Computed values

the gas-phase reaction SiMe3(iPr) → SiMe3 + iPr was studied in r²SCAN-D4//PBE0-D3(BJ), where its bond-breaking enthalpy at 298 K equals 316.4 kJ/mol.

Within ωB97M(2)//PBE0-D3(BJ), the gas-phase reaction Ti(iBu)(NMe2)3 → TiH(NMe2)3 + Me2C=CH2 (remark: not checked against measurements) is found to have a one-step activation enthalpy at 298 K of 135.9 kJ/mol.

Within r²SCAN-D4//ωB97X-D3(BJ), the BCl + I⁻ channel of DEA to gaseous BClI (remark: not checked against measurements) is found to have a 0 K thermochemical threshold energy of -0.68 eV.

the gas-phase dissociation SnH(CF3)⁺ → Sn(CF3)⁺ + H was studied in ωB97M-V//ωB97X-D3(BJ) (remark: not checked against measurements), where its energy change on dissociation at 0 K equals 1.30 eV.

Within DFT-r2SCAN, an In atom (bonded to 6 O; 3.99 Å from the defect) at an O vacancy holding one H (charge +1; as H on metal; the missing O was bonded to 3 In and 1 Zn; nearest metals In at 2.0 Å, Zn at 2.5 Å, In at 2.6 Å, In at 2.8 Å and In at 3.0 Å) in indium zinc oxide (amorphous, 5 In per 1 Zn) (remark: not checked against measurements; a learned potential made the glass; without the cell's charged background, about 0.2 eV higher per unit of positive charge; with the core hole its sign may differ) is found to have an initial-state In 1s core-level binding energy shift relative to the In average in the defect-free film of -0.28 eV and an initial-state ΔBE(In 1s) vs. the same atom without the defect of 0.12 eV.

Within transition-state theory on r²SCAN+rVV10, a Ru adatom on Mo(211) (remark: this method missed its lab check on barriers; the program warned about an electronic state; the slab's magnetism may be an artefact) is found to have a hopping rate per path in the easiest direction at 25 °C of 150 s⁻¹, a hopping rate per path in the easiest direction at 100 °C of 18000 s⁻¹, a hopping rate per path in the easiest direction at 250 °C of 3.9e+06 s⁻¹ and a hopping rate per path in the easiest direction at 400 °C of 7.7e+07 s⁻¹.

An aluminum-on-lanthanum substitution (Al$_{\mathrm{La}}$) in hexagonal lanthana (charge -1, spin 1/2, about Cs symmetry, nucleus: La with 7 O at 2.34 to 2.88 Å, 3.74 Å from the atom with the most spin) was studied in r²SCAN on HSE06 geometries (remark: hardly checked against measurements for such a metal; the cell is far too small for this state; the orbital term is left out, and may be large; the isotropic part lacks core polarization), where its isotropic HFCC for lanthanum-139 equals 32.2 MHz and its anisotropic HF constant b of ¹³⁹La (defined by A∥ = a + 2b) equals 5.13 MHz.

An O atom (bonded to 1 In, 1 Ga and 1 Zn; 2.76 Å from the defect) at an O vacancy holding two H (charge 0; as two H on metals; the missing O was bonded to 2 In, 1 Ga and 1 Zn; nearest metals Ga at 1.8 Å, In at 2.2 Å, In at 2.3 Å, Zn at 2.3 Å and In at 3.6 Å) in amorphous InGaZnO4 (cooled at 270 K/ps) was studied in HSE06 on r²SCAN geometries (remark: such values missed their lab check; a learned potential made the glass), where its C_Q(¹⁷O) equals -2.68 MHz.